Cu2ZnSiTeSe3 (space group Cm), Zr on Cu's site / the study of a defect (r2SCAN, against HSE06's band edges) / ΔHf of the defect at EF = E_VBM + Eg/2 in its most favorable growth limit: 3.80 eV
Cd1 Cu2 Ge1 Se2 Te2 (space group C2, monoclinic), Cd self-interstitial / the study of a defect (r2SCAN+rVV10, against HSE06's band edges) / ΔHf of the defect at EF = E_VBM + Eg/2 in its most favorable growth limit: 2.25 eV / interstitial formation energy at mid-gap (elemental reference): 1.30 eV
lanthanum hafnate pyrochlore, Ag interstitial defect / the study of a defect (r2SCAN, against HSE06's band edges) / ΔHf of the defect at EF = E_VBM + Eg/2 in its most favorable growth limit: 3.64 eV / interstitial formation energy at mid-gap (elemental reference): 3.64 eV
hexagonal dysprosia, Ni interstitial defect / the study of a defect (r2SCAN, against HSE06's band edges) / ΔHf of the defect at EF = E_VBM + Eg/2 in its most favorable growth limit: 3.58 eV / interstitial formation energy at mid-gap (elemental reference): 3.58 eV
Li5 O5 Ta1 (space group C2/m, monoclinic), N substitutional on O / the study of a defect (r2SCAN, against HSE06's band edges) / ΔHf of the defect at EF = E_VBM + Eg/2 in its most favorable growth limit: 0.96 eV
Ag1 Ge1 P3 Si1 (space group Cm, monoclinic), S interstitial defect / the study of a defect (r2SCAN, against HSE06's band edges) / ΔHf of the defect at EF = E_VBM + Eg/2 in its most favorable growth limit: 2.31 eV / interstitial formation energy at mid-gap (elemental reference): 1.34 eV
ordered In₁.₅Al₀.₅O₃ (space group R3̄, rhombohedral), Na interstitial defect / the study of a defect (r2SCAN, against HSE06's band edges) / ΔHf of the defect at EF = E_VBM + Eg/2 in its most favorable growth limit: 1.14 eV / interstitial formation energy at mid-gap (elemental reference): -0.31 eV
X2-Lu2SiO5 (space group C2/c), Si on Lu's site / the study of a defect (r2SCAN, against HSE06's band edges) / ΔHf of the defect at EF = E_VBM + Eg/2 in its most favorable growth limit: 2.24 eV